{"formula": "InAl5Zr12N6", "sg": "P-62m", "xc": "DFT (PBEsol)", "density of states within about 0.4 eV of the Fermi level [states/eV per atom]": 0.380, "energy of mixing from Zr2InN and Zr2AlN in the P63/mmc structure [meV/atom]": 2.454}
{"formula": "D019 Co3W", "sg": "P63/mmc", "case": "zinc-on-cobalt substitution (Zn_{Co}), 1 of 18 replaced", "xc": "DFT (PBEsol)", "substitution energy [eV]": 0.78}
{"formula": "Ga3AuSc4", "sg": "P4/mmm", "xc": "DFT (PBEsol)", "volume [Å³/atom]": 18.4}
{"formula": "HfZrTi4N6", "sg": "P3m1", "case": "C substituting for N (site 2 of 6), 1 in 24", "xc": "DFT (PBEsol)", "substitution energy [eV]": 1.70}
{"formula": "Ga5RhZr3", "sg": "P31m", "case": "neutral gallium antisite on the zirconium site (Ga_{Zr}), periodic cell with 27 atoms", "xc": "DFT (PBEsol)", "density of states within about 0.4 eV of the Fermi level [states/eV per atom]": 0.429}
{"formula": "ScTl2BiSe4", "sg": "P2/m", "case": "neutral Tl-on-Bi antisite, 32-atom cell", "xc": "DFT (LDA)", "theoretical gap between filled and empty levels [eV]": 0.022}
{"formula": "ordered Sn0.5Si3.5Ge3C", "sg": "Cm", "case": "boron-on-carbon substitution (B_{C}) (4-fold site), 1 of 6 replaced", "xc": "MACE-MPA-0 (machine-learned potential)", "substitution energy [eV]": -0.73}
{"formula": "Pb2CdO2Cl2", "sg": "C2/m", "xc": "GW (G₀W₀@PBE)", "theoretical smallest direct gap [eV]": 3.264}
{"formula": "Ti4Hf3CN6", "sg": "R3m", "xc": "DFT (LDA)", "remark": "doubtful: it includes the strain energy of another functional's geometry", "formation energy [eV/atom]": -1.99}
{"formula": "Hf3AuN", "sg": "R-3m", "case": "P substituting for N, 1 in 7", "xc": "DFT (LDA)", "density of states within about 0.4 eV of the Fermi level [states/eV per atom]": 0.553}
{"formula": "ScCoBN", "sg": "P4/nmm", "case": "Bi substituting for Sc, 1 in 8", "xc": "optB86b-vdW", "remark": "doubtful: it includes the strain energy of another functional's geometry", "substitution energy [eV]": 6.47}
{"formula": "(10-11) Rh3Mg2Ge2 surface", "sg": "R-3m", "case": "film thickness 7.2 Å", "xc": "hybrid DFT (HSE06)", "work function [eV]": 4.27}
{"formula": "(010) AgW surface", "sg": "Cmme", "case": "film thickness 8.9 Å", "xc": "hybrid DFT (HSE06)", "theoretical band gap [eV]": 0.00}
{"formula": "Ba5Bi2O2", "sg": "C2/m", "case": "(010) surface, 8.3 Å film", "xc": "r²SCAN+D3(BJ)-ATM", "electron affinity [eV]": 2.19}
{"formula": "ordered Ge0.2Si0.8O2", "sg": "F222", "case": "neutral germanium antisite on the silicon site (Ge_{Si}), periodic cell with 30 atoms", "xc": "hybrid DFT (HSE06)", "mean outward shift of the defect site's first shell of neighbours [Å]": 0.086, "largest shift of a host atom [Å]": 0.605}
{"formula": "Cs2RbK2CuSb2", "sg": "R-3m", "case": "neutral Rb vacancy, 32-atom cell", "xc": "DFT (r2SCAN)", "net spin moment of the cell [μB]": 0.999, "largest spin moment on one atom [μB]": 0.038}
{"formula": "(10-11) Mo2Ti surface", "sg": "P-3m1", "case": "film thickness 8.9 Å", "xc": "HSE03", "density of states within about 0.2 eV of the Fermi level [states/eV per atom]": 1.007}
{"formula": "SiC", "sg": "P3m1", "case": "Co substituting for Si (site 4 of 5), 1 in 20", "xc": "hybrid DFT (HSE06)", "substitution energy [eV]": 3.96}
{"formula": "SnFe3Ta2", "sg": "P63/mmc", "case": "neutral tantalum antisite on the tin site (Ta_{Sn}), relative to the pure elements, supercell of 36 atoms", "xc": "hybrid DFT (HSE06)", "remark": "doubtful: it includes the strain energy of another functional's geometry", "formation energy [eV]": 0.44}
{"formula": "(001) RhIr2 surface", "sg": "Immm", "case": "film thickness 12.1 Å", "xc": "hybrid DFT (HSE06)", "remark": "doubtful: it includes the strain energy of another functional's geometry", "surface energy [J/m2]": 3.53}
{"formula": "In2Sb4S8ClF", "sg": "Cm", "xc": "rev-vdW-DF2", "electron effective mass [m_e]": 0.34}
{"formula": "cubic Laves phase Cr2Nb", "case": "sodium-on-niobium substitution (Na_{Nb}), 1 of 8 replaced", "xc": "rev-vdW-DF2", "density of states within about 0.4 eV of the Fermi level [states/eV per atom]": 0.925}
{"formula": "Ba3Se2Po", "sg": "P-3m1", "case": "(10-10) surface, 12.3 Å film", "xc": "r²SCAN+D3(BJ)-ATM", "theoretical smallest direct gap [eV]": 1.573}
{"formula": "AlIr2Mo", "sg": "P4/mmm", "case": "ruthenium-on-iridium substitution (Ru_{Ir}), 1 of 16 replaced", "xc": "r²SCAN+SOC", "density of states within about 0.4 eV of the Fermi level [states/eV per atom]": 0.322}